Computed values

underdense amorphous InGaZnO4 of density 5.24 g/cm³, O atom (bonded to 2 In and 1 Ga; to 2 In, 1 Ga and 1 Zn without the defect; 3.34 Å from the defect) at interstitial H (charge -1; as H on metal; nearest metals Ga at 1.5 Å, Ga at 2.8 Å, Zn at 3.0 Å, Ga at 3.1 Å and Zn at 3.7 Å) by LAK on r2SCAN geometries (remark: such values missed their lab check; a learned potential made the glass; usually not the lowest form at this charge) -> C_Q(¹⁷O) 3.04 MHz